[r2SCAN+rVV10] tantalum(IV) chloride (C2/m, #12): ρ_calc = 4.43 g/cm³, energy relative to competing phases = 2 meV atom⁻¹, E_coh = 4.35 eV/atom; vs lab value: density 4.32 g/cm³ (monoclinic, X-ray density)
[GGA-PBE] Mg2In5Ga (P4/mmm): bulk elastic modulus = 38 GPa
[r2SCAN+rVV10] NiMn₂P₃O₉F₃ (P2₁2₁2₁, #19): mean atomic volume = 11.8 Å3/atom
[HSE] ordered Hf₀.₇Ti₀.₃O₂ (P2/c, #13): calculated band gap = 5.17 eV
[PBE+D3] S4O5F8 (P1): net magnetization = 0.00 μB per atom
[r²SCAN] NiIr4 (Immm): mean atomic volume = 13.6 Å3/atom
[r²SCAN] Gd₂IrGe (Amm2, #38): net magnetization = 0.02 μB per atom
[r²SCAN] Li2CoS2 (Fdd2): enthalpy of formation = -1.05 eV/atom
[DD-r2SCANH with spin-orbit coupling] ZnGa2Te4 (I-42m): calculated band gap = 1.12 eV; vs lab value: ZnGa2Te4 (defect chalcopyrite, I-4): band gap 1.35 eV (298 K)
[r2SCAN+rVV10] Ti2Fe3Sb2 (R3m): mean atomic volume = 14.6 Å3/atom
[r2SCAN+rVV10] NaFePdF₆ (P312, #149): ρ_calc = 4.52 g/cm³, E_coh = 4.08 eV/atom
[r²SCAN] CuP2 (P21/c): exothermicity of the O₂ uptake reaction = 5.76 eV per molecule, relative mass taken up as O₂ in the first step = 47.8 %